Compound & Space group & Case & Functional & Remark & Cell volume per atom [Å³/atom] \\
\hline
Ta$_5$Ti$_3$C$_4$ & Cm & - & r2SCAN & - & 13.5 \\
Ta2V2WRu & P4mm & - & r2SCAN & - & 15.2 \\
CaAg$_3$Ga$_2$ & Cmmm & (001) plane strained biaxially by -2% & PBEsol & - & 18.5 \\
Be$_2$Zn$_3$S$_4$Te & R3m & - & r2SCAN & - & 19.1 \\
SrCaPt$_3$Zn & R3m & +0.75% strain applied along the [1-100] axis & HSE06 & - & 19.3 \\
InNiSb & F-43m & - & LDA & - & 19.3 \\
MgYPt$_2$ & Fm-3m & - & LDA & - & 17.9 \\
Mn2PtSn & F-43m & - & optPBE-vdW & not the ground state & 16.1 \\